First-principles data

GGA-PBEsol run on In5Sb3Te3 (Pmm2) finished: formation energy = -0.14 eV/atom
r2SCAN meta-GGA run on TiAgZn2 (Fm-3m) finished: formation energy = -0.08 eV/atom
r2SCAN meta-GGA run on CsCd2GaSe4 (I-42m) finished: formation energy = -0.84 eV/atom
LDA+SOC run on La2AsSe (P4/mmm) finished: formation energy = -1.83 eV/atom
BLYP run on BiFeO3 (Pm) (remark: not the ground state; doubtful: it includes the strain energy of another functional's geometry) finished: formation energy = -1.25 eV/atom
GGA-PBEsol run on MgHgSe2 (R3m) finished: formation energy = -0.70 eV/atom
PET-OMat-S+D3(BJ) (machine-learned potential) run on AgCd2AlS4 (I-42m) finished: formation energy = -0.75 eV/atom
HSE06 hybrid DFT run on ZrPd2Mg (P63/mmc) finished: formation energy = -0.77 eV/atom
r2SCAN+SOC run on Zr3C2Si (P63/mmc) finished: formation energy = -0.96 eV/atom
r2SCAN meta-GGA run on TiCu4ZnAl2 (P4/mmm) finished: formation energy = -0.23 eV/atom
SevenNet-0 (machine-learned potential) run on CuAu2BiIn (P3m1) finished: formation energy = 0.00 eV/atom
DFT-LDA run on Sr2CaSbBr2Cl (P4/mmm) (remark: doubtful: it includes the strain energy of another functional's geometry) finished: formation energy = -1.95 eV/atom
GGA-PBEsol run on Ga5Sb3Se3 (Pmm2) finished: formation energy = -0.28 eV/atom
GGA-PBEsol run on KRhTe2 (P-3m1) finished: formation energy = -0.63 eV/atom
GGA-PBEsol run on YZrNi4Al2 (P-6m2) finished: formation energy = -0.60 eV/atom
r2SCAN meta-GGA run on AuAlSe2 (P2/c) finished: formation energy = -0.60 eV/atom